Simulation summary

ωB97M-V/SMD//B3LYP-D4 gives the first saddle point on the reaction path for Si–N bond breaking by water with NH3 assistance in the water-solvated SiN_x model cluster Si(NH2)3-N(SiH3)2 (3 further explicit waters, etchant at 1 mol/L, associative path; at this point: Si-O forms and H transfer) a Si-N Wiberg bond order (bond to the leaving group) of 0.67, an IAO charge on the central Si atom of 1.69 e, a partial charge on the leaving nitrogen from intrinsic atomic orbital analysis of -1.32 e and a Si-O Wiberg bond order (forming bond) of 0.34.
PBEsol + non-self-consistent spin-orbit coupling on rescaled r2SCAN geometries gives NbP (I41md, tetragonal) (remark: not checked against measurements) a ballistic conductance per cross-sectional area of the bulk crystal for [001] transport at 300 K of 0.0249 ×10¹⁵ S/m².
transition-state theory on optB88-vdW//r2SCAN+rVV10 gives tetrakis(dimethylamido)hafnium adsorbed on a full inhibitor layer of 2,2,6,6-tetramethyl-3,5-heptanedione (enol) (bound by Hthd + NH2* → C11H19O2* + NH3; 1.7 per nm²), less one molecule per cell, on a-Si3N4 with 4.3 NH2/nm² and 4.3 NH/nm² (1.16 nm² of surface per supercell) (remark: not checked against measurements; one patch of a glass that a learned potential made; the reference layer relaxed to a lower form; the slab has a lower form; with estimated vibrations) an Arrhenius activation energy Ea,des for desorption of the intact molecule, T = 250 °C of 1.25 eV, a log10 k_des (k_des in s⁻¹) for desorption of the intact molecule at 150 °C of 4.2, a log10 k_des (k_des in s⁻¹) for desorption of the intact molecule at 250 °C of 7.0 and a log10 k_des (k_des in s⁻¹) for desorption of the intact molecule at 350 °C of 9.0.
rev-vdW-DF2//r2SCAN+rVV10 gives the reaction MoF6 → MoF6* (between the inhibitors) at a full inhibitor layer of pyridine (bound by pyridine → C5H4N* + ½ H2; 4.7 per nm²), less one molecule per cell, on clean W(110) (1.48 nm² of surface per supercell) (remark: not checked against measurements; the inhibitors move aside, over an unknown barrier; the top may be a constrained point on the way into the layer) a ΔE‡ relative to the separated reactants of -1.74 eV.
HSE06 gives the H interstitial at the SiO2/Si0.5Ge0.5(001) interface (Si0.5Ge0.5 strained to Si) (1.8 Å inside a-SiO2 from interface 1, Si coordination number 1 (q = +1) and 1 (q = -1)) (remark: one site in one model) a total spin magnetisation in charge state 0 of 1 Bohr magnetons, a closest-neighbor bond length of the H atom, to Si, charge state 0 of 1.46 Å, an IAO atomic charge of H for the defect in charge state 0 of -0.21 e and a peak single-atom spin from Hirshfeld population analysis, on Ge, in the 0 charge state of 0.50 Bohr magnetons.
harmonic transition-state theory on r2SCAN+rVV10//rev-vdW-DF2 predicts that the reaction Al(N(CH3)2)(hfac)* → Al(N(CH3)2)* + hfac* on Al-terminated θ-CuAl2(001) (hfac: hexafluoroacetylacetonate) (remark: the same calculation in rev-vdW-DF2 missed its lab check on barriers; the barrier may be too low, as DFT didn't follow the whole path; the barrier may be far too high, as the path may not begin at the reactant's lowest pose) has a log10 k_fwd (s⁻¹) at 200 °C of -0.2, a log10 k_fwd (s⁻¹) at 300 °C of 2.1 and a log10 k_fwd (s⁻¹) at 400 °C of 3.7.
r2SCAN+rVV10 gives the band of the bend of SiH bonded to three Si (2 modes per cell) at the reacting site after the step Si2H6(g) → Si2H5* + H* (at two bonded surface atoms (bare Si and bare Si)) on Si(110) surface with all other sites capped by H (computational cell 1.3 nm² in area) (remark: the product may have lower forms) a minimum harmonic wavenumber among the band's modes of 626 1/cm and a highest harmonic normal-mode frequency within the band of 639 1/cm.
r²SCAN predicts that the Ti-terminated C49 TiSi2(010) / 8 F atoms per nm² / Si2-terminated C49 TiSi2(010) junction (written bottom/top, parallel close-packed rows) (remark: an idealized interface) has a Bader charge per area on the F (positive = electron loss) of -6.1 e/nm².